Computed values

In₅Bi₃ (I4/mcm, No. 140), r2SCAN structure | LAK + Boltzmann transport with a constant mean free path (remark: the same calculation in r2SCAN missed its lab check; without dispersion, so weakly bound layers or chains may lie too far apart; may not be converged) | effective carrier density derived from the magnitude of the averaged Hall coefficient at 295 K: 1.88 ×10²² cm⁻³ | μH/λ at 295 K (mean free path λ in nm): 1.66 cm² V⁻¹ s⁻¹
ZrO₂ in the polar orthorhombic Pca2₁ phase with La on 12.5% of the cation sublattice, layered by filling adjacent cation planes ⊥ b in turn, and charge-compensating vacancies on 3.12% of O sites, stress-free, Zr28La4O62 cell | HSE06 on r2SCAN+rVV10 geometries (remark: not checked against measurements) | calculated energy gap (counting any defect levels): 5.01 eV
gas-phase dissociative ionization e⁻ + SiH2(NMe2)2 → SiH(NMe2)2⁺ + H + 2 e⁻ | ωB97M-V//ωB97X-D3(BJ) (remark: not checked against measurements) | thermochemical reaction threshold ΔE(0 K): 9.28 eV
gas-phase reaction InMe2(SiH3) → InMe(SiH3) + Me | a collision-limit estimate on PBE0-D3(BJ) (remark: not checked against measurements) | log10 k∞ (s⁻¹), upper bound, 200 °C: -10.5 | log10 k∞ (s⁻¹), upper bound, 300 °C: -5.6 | log10 k∞ (s⁻¹), upper bound, 400 °C: -2.2
TiN(111) slab capped by a complete O plane in place of the next N plane, with one O–H bond per three capping O atoms, surface Ti atom (bonded to 3 O, and to 2 O of the adsorbate; 0.6 Å above the adsorbate-free surface's top heavy atom) beside reacted O2 (turned into HO2 (with H from the slab, on Ti)), coverage 1.08 per nm² | r2SCAN+rVV10 (remark: an idealized termination; other products may be lower) | shortest Ti–O bond: 1.84 Å | d_max(Ti–O): 1.85 Å | shortest Ti–O bond length to the adsorbate: 1.87 Å | distance from Ti to its farthest bonded O neighbour in the adsorbate: 2.17 Å
adsorbate-free Cu(111), surface Cu atom (bonded to 9 Cu, and to N of the adsorbate; 0.1 Å above the adsorbate-free surface's top heavy atom; one of 3 alike) beside intact adsorbed NH, coverage 1.14 per nm² | r2SCAN on r2SCAN+rVV10 geometries | Bader effective charge of copper in the ground state: 0.21 e | Bader charge on Cu in the core-hole state, including the charge of the hole: 0.69 e
freestanding (1̄11)-oriented monoclinic HfO₂ (P21/c) thin film with a thickness of 6 cation layers, bare, doped with 1 Si for Hf per 44 Å² cell, dopants in the outermost cation layer | LDA on r2SCAN+rVV10 geometries (remark: the same calculation in r2SCAN+rVV10 missed its lab check) | segregation energy, E(Si at this site) − E(Si at slab center): -0.819 eV per Si
amorphous In₂O₃ containing an H_i defect, charge -1, with H bonded to In at 1.75 Å, In at 2.23 Å, and 2.38 Å from the nearest O | r2SCAN (remark: a learned potential made the glass; this method's wavenumbers just missed their lab check) | highest H vibrational frequency in the harmonic approximation: 1726 cm-1 | net Bader charge of H: -0.42 e
reaction dmap* → CH3N(CH3)CH2C(CH3)O* + H* on Ni/Si-terminated NiSi(111), dmap: 1-dimethylamino-2-propoxide | rev-vdW-DF2 | C-H separation at the saddle point for the dissociating bond: 1.64 Å | TS imaginary mode frequency with a frozen slab (absolute value): 918 cm-1 | q_Bader(ads) at the TS: -0.99 e | zero-point energy correction to the forward activation energy: -0.17 eV
reaction Ti(N(CH3)2)4(g) + Al(CH3)3(g) + 7/2 H2(g) → TiAl(s) + 4 HN(CH3)2(g) + 3 CH4(g) | r2SCAN+rVV10//rev-vdW-DF2 (remark: this method missed its lab check, putting depositions too far uphill) | electronic energy of reaction: -1.32 eV | reaction free energy at 200 °C with each gas at 1 bar: -1.55 eV | reaction free energy at 300 °C with each gas at 1 bar: -1.73 eV | reaction free energy at 400 °C with each gas at 1 bar: -1.88 eV
Si-N cleavage reaction in the SiN_x wet etch by aqueous HF (model cluster Si(NH₂)₂F-NHSiH₃), 2 further explicit waters, etchant at 1 mol/L, associative path | LC-ωPBE-D3(BJ)/SMD//B3LYP-D4 (remark: this method missed its lab check; the change with temperature is unreliable; probably overstates the barrier, as another protonated group would leave first; ωB97M-V's Si-N barriers are far below those from measured etch rates) | log₁₀(k_TST/s⁻¹) per bond (80 °C, [etchant] = 1 M): 4.2
a-In-Zn-O (cation ratio In:Zn = 1:1), O atom (bonded to 2 In and 1 Zn; to 2 In and 2 Zn without the defect; 2.67 Å from the defect) at an O vacancy holding one H (charge +1; as H on metal; the missing O was bonded to 1 In and 3 Zn; nearest metals Zn at 1.9 Å, In at 1.9 Å, Zn at 2.1 Å, Zn at 2.6 Å and Zn at 3.3 Å) | HSE06 on r2SCAN geometries (remark: such values missed their lab check; a learned potential made the glass) | ¹⁷O quadrupole coupling constant (C_Q): 4.35 MHz
GaAs:Ge (F-43m, N_Ge = 8.1×10²⁰ cm⁻³, 3.7% of Ga sites), periodic array of neutral dopants, at the undoped r2SCAN lattice, no spin-orbit coupling | TASK on r2SCAN geometries (remark: not checked against measurements; its carriers are neither clearly free nor bound) | ΔE_VBM (doped minus undoped, host cores aligned): -0.033 eV | band-unfolding weight of the VBM state: 100 % | Ge-projected weight of the valence-band edge: 0.6 %
iridium interstitial in amorphous Ta₃₉Al₁₄N₄₇, relaxed from the largest voids, mean over sites | PBEsol on r2SCAN geometries (remark: the same calculation in r2SCAN missed its lab check; a learned potential made the glass; the glass settled further at some sites; single hops understate the barrier to diffusion) | minimum single-hop barrier: 1.54 eV | saddle-point energy of the lowest-barrier hop relative to bulk Ir: 2.18 eV
N dopant at the O site of amorphous In-Ga-O with cation ratio In:Ga = 1:1, charge +1, as N bonded to an O, with O bonded to Ga at 1.95 Å, In at 2.35 Å, and N bonded to Ga at 1.90 Å, In at 2.09 Å, Ga at 2.22 Å | r2SCAN (remark: a learned potential made the glass) | O-N bond length: 1.519 Å | highest defect-mode frequency in the harmonic, fixed-host approximation: 779 cm-1 | net atomic charge of that O from Bader analysis: -0.90 e | net atomic charge of that N from Bader analysis: -0.89 e
gaseous ZrCp2Cl2, name: dichlorobis(cyclopentadienyl)zirconium | binary-encounter-Bethe (BEB) theory on Hartree-Fock orbitals with an ωB97M-V threshold (remark: not checked against measurements; Hartree-Fock's electronic state may differ from DFT's) | total electron-impact ionization cross section at 10 eV: 0.358 Å² | total electron-impact ionization cross section at 12 eV: 1.62 Å² | total electron-impact ionization cross section at 15 eV: 4.97 Å² | total electron-impact ionization cross section at 20 eV: 11.6 Å² | total electron-impact ionization cross section at 30 eV: 21.1 Å² | total electron-impact ionization cross section at 50 eV: 29.0 Å²
polar o-phase HfO₂ with Zr on 75% of cation sites, the dopants occupying neighbouring cation planes one after another, perpendicular to the Pca2_1 c axis, stress-free, Zr24Hf8O64 cell, lowest unconstrained path found for polarization reversal in 32 formula units | PBEsol (remark: not checked against measurements; its saddle is one of uniform reversal) | energy barrier for polarization reversal: 49.4 meV per formula unit
reaction HCl* → Cl* + H* on Si-terminated TiSi(210) (axes b < c < a) | rev-vdW-DF2 (remark: the saddle is mainly another motion than the bond's breaking) | Cl-H separation at the saddle point for the dissociating bond: 1.31 Å | TS imaginary mode frequency with a frozen slab (absolute value): 160 cm-1 | q_Bader(ads) at the TS: -0.03 e | zero-point energy correction to the forward activation energy: -0.03 eV
polar Pca2₁ phase of ZrO₂ with 3.12 cat.% Lu and 3.12 cat.% Nb, stress-free, one quasi-random Zr30LuNbO64 cell, uniform polarization reversal with oxygen crossing the cation planes, through Pbcm | r2SCAN+rVV10 | volume per cation at the transition state: 33.05 Å3 | calculated energy gap (at the transition state): 3.74 eV
Mo₂C (Pbcn, No. 60), Cu diffusing by the vacancy mechanism, on Mo's site, paired with a vacancy of Mo, axes a < c < b | optB86b-vdW on r2SCAN geometries (remark: not checked against measurements) | Eb(solute–vacancy), with Eb > 0 for attraction: 0.30 eV
amorphous In-Ga-Zn oxide (In:Ga:Zn = 1:3:6), Zn atom (neighbours O at 1.94, 1.94 and 1.97 Å; nearest metal Ga at 2.62 Å; 5.56 Å from the defect) at an O vacancy holding one H (charge 0; as H on metal; the missing O was bonded to 2 Ga and 2 Zn; nearest metals Zn at 1.8 Å, Zn at 2.2 Å, Ga at 2.7 Å, Ga at 3.1 Å and Ga at 3.4 Å) | r2SCAN (remark: a learned potential made the glass; this form is never the stable one in HSE06) | s-like net spin within the atom's PAW radius: 0.027 electrons | p-orbital spin population in the atom's PAW sphere: 0.029 electrons | atomic d spin population ρd within the PAW radius: 0.026 electrons
ZrBi₂ (Pnnm, No. 58), r2SCAN structure, axes c < a < b | r2SCAN+SOC + Boltzmann transport with a constant relaxation time (remark: the same calculation in r2SCAN missed its lab check on Hall coefficients for a constant mean free path; without dispersion, so weakly bound layers or chains may lie too far apart; the mean Hall coefficient's sign depends on the scattering that is assumed; so anisotropic that a polycrystal's value can lie far from the mean) | ordinary low-field Hall coefficient RH for B ∥ a at 295 K (negative for electrons): -0.633 ×10⁻¹⁰ m³/C | low-field Hall coefficient R0 for H ∥ b at T = 295 K: -58.3 ×10⁻¹⁰ m³/C | initial slope dρ_H/dB of the ordinary Hall resistivity at 295 K for B ∥ c (negative if electron-like): -75.7 ×10⁻¹⁰ m³/C | ordinary Hall coefficient R0 in the weak-field limit at 295 K, averaged over directions (negative for electron-like carriers): -44.9 ×10⁻¹⁰ m³/C
Si (P6₃/mmc, No. 194), substitutional arsenic atom occupying the silicon site at the (0001) stacking fault of type I3 (T2), charge +1, relative to its site in the bulk | PBEsol on rescaled r2SCAN geometries (VASP) (remark: not checked against measurements) | E_seg (hexagonal stacking, 1.2 Å from the fault midplane): -0.023 eV | segregation energy in a cubic-stacked layer 2.0 Å from the fault centre: 0.010 eV
wurtzite GaN with Mg on 8.33% of the cation sites and Ti on 8.33% of the cation sites, (0001) film at 0% biaxial strain, one quasi-random Ga40Mg4Ti4N48 cell | LDA (remark: not checked against measurements) | lattice constant a: 3.179 Å | lattice parameter c: 5.137 Å